Simulation summary

v2-sregTM predicts that the (100) surface of Y2HfGa2 (P4/mbm) (18.2 Å film) has a WF of 3.25 eV.

DFT (r2SCAN) predicts that the point defect Hᵢ (q = 0) in Sc₆RuP₂ (P31m) (27-atom host supercell) has a max. displacement of host atoms of 0.426 Å.

SevenNet-l3i5 (machine-learned potential) gives a neutral Li vacancy in Li3TaO4 (I-43m) (32-atom cell, from the pure elements) a defect formation enthalpy ΔH_f of 4.22 eV.

DFT (LDA) predicts that the point defect Cr_Ru in SrRuO₃ (I4/mcm) (1 in every 8 substituted) has an electronic density of states near the Fermi level (within about 0.4 eV) of 0.669 states/eV per atom, a spin polarisation of the electronic states near the Fermi level of 4.15 %, a total magnetization of the cell of 11.62 Bohr magnetons and a highest spin magnetic moment among all atomic sites of 2.114 Bohr magnetons.

r²SCAN+D3(BJ) gives a neutral Ca-on-Ru antisite in CaLa2RuO6 (P21/c) (40-atom cell) a computed maximum gap around the Fermi energy of 1.510 eV and a computed energy gap between occupied and unoccupied states of 0.000 eV.

HISS gives LaNiIn (P-62m) a computed E_gap of 0.00 eV.

DFT (r2SCAN) predicts that the point defect Ge_Se (q = 0) (3-fold site) in Ge₇SSe₂Te₄ (Cm) (42-site supercell, all Δμ = 0 relative to the elemental phases) has a defect formation enthalpy ΔH_f of 1.64 eV.

HISS gives the (101) facet of ZrTaC₂ (P4/nmm) (t_film = 9.1 Å) a computed E_gap of 0.00 eV.

DFT (r2SCAN) gives the (110) surface of TiPtCuAl (F-43m) (10.8 Å film) a WF of 4.38 eV.

DFT-PBEsol gives the (10-10) surface of La6ZnBi2 (P-62m) (22.4 Å film) a computed E_gap of 0.00 eV.

DFT (LDA) predicts that the point defect Sn_Ga (4-fold site) in Y₂AgCu₄Ga₃ (C222) (1 in every 9 substituted) has an electronic density of states near the Fermi level (within about 0.4 eV) of 0.532 states/eV per atom.

hybrid DFT (HSE06) gives the (11-20) surface of Cd2Zn3STe4 (R3m) (8.6 Å film) a computed E_gap of 2.43 eV.